Within HSE06@PBE, a sheet of GeBiSbTe4 (space group R3m) (1 layer) is found to have a calculated bandgap of 1.23 eV. In experiments on bulk GeBiSbTe4 (trigonal, R-3m), the band gap is 0.2 eV.
A two-dimensional (2D) nanosheet of WS2 was studied in HSEsol, where its calculated bandgap equals 2.48 eV.
The (0001) surface of hexagonal Na3Sb (space group P63/mmc, #194) (9.5 Å film) was studied in PBE, where its calculated bandgap equals 0.64 eV. As measured, Na3Sb (hexagonal, Na3As type, P63/mmc) has a band gap of 1.1 eV (n-type).
Within PBEsol, ZnMgGe2O4 (space group Pm, #6) is found to have a calculated bandgap of 1.74 eV.